Simulation summary

Calculations on monoclinic Hf5N5O2 [C2/m, #12] with DFT (r2SCAN) yield a density of electronic states g(E) within roughly 0.4 eV on either side of the Fermi level of 0.101 states/eV per atom.
With revPBE, we obtain for In substituting for Pt in C15 CaPt2 [Fd-3m] (1 in 16) a density of electronic states g(E) within roughly 0.4 eV on either side of the Fermi level of 0.542 states/eV per atom.